Calculated properties

hydroxylated α-cristobalite SiO₂(101) (single silanols, 4.9 OH/nm²), C atom (in a molecule with no bond to the surface; bonded to 3 H and C) of intact adsorbed acetic acid, adsorbate coverage of 0.61 per nm² / HSE06 ΔSCF on r²SCAN+rVV10 geometries (remark: its lab check passed, but had no case like this) / C 1s binding energy (referenced to the vacuum level of the adsorbate-free surface, calibrated to one measured line) 291.50 eV